Simulation summary

| Crystal | Symmetry | System | Functional | Remark | ⁹¹Zr anisotropic hyperfine coupling constant b (A∥ = a + 2b) [MHz] |
|---|---|---|---|---|---|
| monoclinic ZrO2 | P21/c | La on Zr's site, charge +2, spin 3/2, about C1 symmetry, nucleus: Zr with 7 O at 2.03 to 2.33 Å, 9.43 Å from the atom with the most spin | PBEsol on HSE06 geometries | a lower, rearranged state exists; the isotropic part lacks core polarization | -1.53 |